WMoRhPt [Pmmm] was studied in DFT-r2SCAN, where its Drude plasma frequency equals 6.22 eV, its root mean square (RMS) electron velocity on the Fermi surface equals 5.92 ×10⁵ m/s, its product of resistivity and mean free path equals 8.48 ×10⁻¹⁶ Ω m², its min. plasma freq. equals 5.03 eV, its largest principal plasma frequency equals 6.74 eV and its best-axis ρλ equals 7.24 ×10⁻¹⁶ Ω m².
Within DFT-r2SCAN, Ba5MgAg2 [I4/mcm] is found to have a Drude plasma frequency of 1.45 eV, a root mean square (RMS) electron velocity on the Fermi surface of 2.18 ×10⁵ m/s, a product of resistivity and mean free path of 55.4 ×10⁻¹⁶ Ω m², a min. plasma freq. of 1.40 eV, a largest principal plasma frequency of 1.48 eV and a best-axis ρλ of 53.5 ×10⁻¹⁶ Ω m².
Within r²SCAN+rVV10, La4As2PS [P2/m] is found to have a Drude plasma frequency of 3.35 eV, a root mean square (RMS) electron velocity on the Fermi surface of 6.83 ×10⁵ m/s, a product of resistivity and mean free path of 30.0 ×10⁻¹⁶ Ω m², a min. plasma freq. of 3.33 eV, a largest principal plasma frequency of 3.36 eV and a best-axis ρλ of 29.5 ×10⁻¹⁶ Ω m².
TiGaSb [P4/nmm] was studied in DFT-r2SCAN, where its Drude plasma frequency equals 4.28 eV, its root mean square (RMS) electron velocity on the Fermi surface equals 4.37 ×10⁵ m/s, its product of resistivity and mean free path equals 12.8 ×10⁻¹⁶ Ω m², its min. plasma freq. equals 2.77 eV, its largest principal plasma frequency equals 4.86 eV and its best-axis ρλ equals 10.3 ×10⁻¹⁶ Ω m².
Nb13In3 [Amm2] was studied in DFT-r2SCAN, where its Drude plasma frequency equals 3.27 eV, its root mean square (RMS) electron velocity on the Fermi surface equals 2.88 ×10⁵ m/s, its product of resistivity and mean free path equals 14.3 ×10⁻¹⁶ Ω m², its min. plasma freq. equals 3.01 eV, its largest principal plasma frequency equals 3.64 eV and its best-axis ρλ equals 11.7 ×10⁻¹⁶ Ω m².
VWMn2 [P4/mmm] was studied in DFT-r2SCAN, where its Drude plasma frequency equals 5.18 eV, its root mean square (RMS) electron velocity on the Fermi surface equals 4.18 ×10⁵ m/s, its product of resistivity and mean free path equals 8.32 ×10⁻¹⁶ Ω m², its min. plasma freq. equals 4.82 eV, its largest principal plasma frequency equals 5.35 eV and its best-axis ρλ equals 7.73 ×10⁻¹⁶ Ω m².
HfZrAl [P63/mmc] was studied in DFT-r2SCAN, where its Drude plasma frequency equals 4.03 eV, its root mean square (RMS) electron velocity on the Fermi surface equals 3.86 ×10⁵ m/s, its product of resistivity and mean free path equals 12.1 ×10⁻¹⁶ Ω m², its min. plasma freq. equals 3.50 eV, its largest principal plasma frequency equals 4.92 eV and its best-axis ρλ equals 8.75 ×10⁻¹⁶ Ω m².
Ti3PdC [C2/m] was studied in DFT-r2SCAN, where its Drude plasma frequency equals 2.12 eV, its root mean square (RMS) electron velocity on the Fermi surface equals 1.82 ×10⁵ m/s, its product of resistivity and mean free path equals 21.9 ×10⁻¹⁶ Ω m², its min. plasma freq. equals 1.94 eV, its largest principal plasma frequency equals 2.24 eV and its best-axis ρλ equals 19.3 ×10⁻¹⁶ Ω m².
Nb2Co3Ni3 [Pmmm] was studied in DFT-r2SCAN, where its Drude plasma frequency equals 3.05 eV, its root mean square (RMS) electron velocity on the Fermi surface equals 2.72 ×10⁵ m/s, its product of resistivity and mean free path equals 19.8 ×10⁻¹⁶ Ω m², its min. plasma freq. equals 2.76 eV, its largest principal plasma frequency equals 3.25 eV and its best-axis ρλ equals 16.0 ×10⁻¹⁶ Ω m².
Within DFT-r2SCAN, Hf2TiRh3 [P-3m1] is found to have a Drude plasma frequency of 5.84 eV, a root mean square (RMS) electron velocity on the Fermi surface of 4.45 ×10⁵ m/s, a product of resistivity and mean free path of 6.83 ×10⁻¹⁶ Ω m², a min. plasma freq. of 5.71 eV, a largest principal plasma frequency of 6.10 eV and a best-axis ρλ of 6.34 ×10⁻¹⁶ Ω m².
PdSnSe [P213] was studied in DFT-r2SCAN, where its Drude plasma frequency equals 0.85 eV, its root mean square (RMS) electron velocity on the Fermi surface equals 2.18 ×10⁵ m/s and its product of resistivity and mean free path equals 158 ×10⁻¹⁶ Ω m².
Within DFT-r2SCAN, ZrAu3Al2 [P63/mmc] is found to have a Drude plasma frequency of 3.71 eV, a root mean square (RMS) electron velocity on the Fermi surface of 4.48 ×10⁵ m/s, a product of resistivity and mean free path of 18.0 ×10⁻¹⁶ Ω m², a min. plasma freq. of 2.93 eV, a largest principal plasma frequency of 4.04 eV and a best-axis ρλ of 15.5 ×10⁻¹⁶ Ω m².